Q: What does r2SCAN+rVV10 give for CH$_2$N$_4$ in #1?
A: The volume per atom is 10.0 Å³/atom.

Task: estimate the DFT (r2SCAN) result for La$_2$Cu$_3$ZnGe$_4$ in #115.
Answer: volume per atom 18.4 Å³/atom